SrTiO₃ perovskite, (110)-oriented film under 0% biaxial strain, space group R3c, pseudocubic axes with a ≤ b, single domain, 0 K, constant strain
functional: r2SCAN+rVV10 with PBEsol's Born charges and ε∞
remark: this method missed its lab check; a very soft mode makes the permittivity uncertain normal to the film; functionals disagree over twofold along one direction; functionals disagree on how polar it is; the cell is polar, so this may be a frozen ferroelectric's response; its symmetry isn't settled; omits the quantum motion that keeps real SrTiO3 non-polar
lower bound on the mean static permittivity: 400
lower bound on the static permittivity normal to the film: 340
lower bound on the static permittivity along a: 390
lower bound on the static permittivity along b: 370
lower bound on the static permittivity along c: 460

perovskite SrTiO₃ supercell of 8 formula units with 1 Ti replaced by Mg and 1 O removed, lowest-energy config. found, stress = 0, SG P1, pseudocubic a ≤ b ≤ c, single domain, 0 K, const. strain
functional: r2SCAN+rVV10 with PBEsol's Born charges and ε∞
remark: this method missed its lab check; a very soft mode makes the permittivity uncertain along one axis; functionals disagree over twofold along one direction; the cell is polar, so this may be a frozen ferroelectric's response; its symmetry isn't settled; omits the quantum motion that keeps real SrTiO3 non-polar
lower bound on the mean static permittivity: 240
static permittivity along a: 192
static permittivity along b: 225
lower bound on the static permittivity along c: 340

Ruddlesden-Popper Sr4Ti3O10, (001) film clamped to the lattice of SrRuO3, space group Cmc21, the ideal Ruddlesden-Popper cell's axes a ≤ b, single domain at 0 K and fixed strain
functional: DFT-PBEsol
remark: the same calculation in r2SCAN+rVV10 missed its lab check; functionals disagree on whether it's polar; the cell is polar, so this may be a frozen ferroelectric's response; its symmetry isn't settled
lower bound on the mean static permittivity: 940
static permittivity normal to the film: 38.4
lower bound on the static permittivity along a: 1400
lower bound on the static permittivity along b: 1400
static permittivity along c: 38.4

rutile TiO₂ supercell (12 formula units) containing 1 oxygen vacancy and 2 Y substituting for Ti, lowest arrangement found, stress-free, space group Pm, the ideal rutile cell's axes a ≤ b, single domain at 0 K and fixed strain
functional: DFT-PBEsol
remark: the same calculation in r2SCAN+rVV10 missed its lab check; the rutile cell can't hold a distortion that may lower it; a very soft mode makes the permittivity uncertain along one axis; functionals disagree on whether it's polar; the soft mode is very sensitive to the pseudopotentials; the cell is polar, so this may be a frozen ferroelectric's response; its symmetry isn't settled; undoped rutile TiO2 comes out much too soft
lower bound on the mean static permittivity: 56
lower bound on the static permittivity along a: 62
lower bound on the static permittivity along b: 62
static permittivity along c: 47.1

rutile TiO2 with 1 Ga for Ti and 1 Ta for Ti in 16 formula units, lowest arrangement found, stress-free, space group Fmmm, the ideal rutile cell's axes a ≤ b, single domain at 0 K and fixed strain
functional: DFT-PBEsol
remark: the same calculation in r2SCAN+rVV10 missed its lab check; a very soft mode makes the permittivity uncertain along one axis; functionals disagree over twofold along one direction; its symmetry isn't settled; undoped rutile TiO2 comes out much too soft
lower bound on the mean static permittivity: 1100
lower bound on the static permittivity along a: 1100
lower bound on the static permittivity along b: 1100
static permittivity along c: 1950

anatase cell of 16 TiO₂ units with yttrium replacing 1 of the titanium atoms and 1 H in the interstices, lowest arrangement found, stress-free, space group Pm, the ideal anatase cell's axes a ≤ b, single domain at 0 K and fixed strain
functional: DFT (LDA)
remark: the same calculation in r2SCAN+rVV10 missed its lab check; a very soft mode makes the permittivity uncertain along one axis; the cell is polar, so this may be a frozen ferroelectric's response; its symmetry isn't settled
lower bound on the mean static permittivity: 43
lower bound on the static permittivity along a: 50
static permittivity along b: 55.2
static permittivity along c: 26.1